DFT results

We ran optB86b-vdW on tetragonal cobalt platinum nickel silicide CoPtNi₂Si₄ (space group #107) (20% unlike-species pairs, I4mm ordering) (remark: doubtful: it includes the strain energy of another functional's geometry) and found that its energy relative to the I4mm order with 100% unlike pairs is 2.799 meV/atom.